Computed values

Calculations on NaCl-type tin monoarsenide with WC (remark: doubtful: it includes the strain energy of another functional's geometry) yield a ΔE$_{f}$ of -0.1 eV per atom.

With r2SCAN, we obtain for a neutral Se antisite on the S site (SeS) (site 2 of 4) in ordered Mg$_{0.25}$Zn$_{0.75}$S$_{0.5}$Se$_{0.5}$ [P3m1] (supercell of 64 atoms) a mean outward displacement of first-shell atoms from the defect site of 0.079 angstrom and a maximum host-atom displacement of 0.098 angstrom.

With rVV10, we obtain for CuBaSi (100) [P4/nmm] (6.2 Å thick film) (remark: doubtful: it includes the strain energy of another functional's geometry) a surface energy of 0.7 J m-2.

Calculations on AlCdAsSe (11-20) [R3m] (6.2 Å thick film) with HSE06 yield an ionisation energy of 5.9 eV.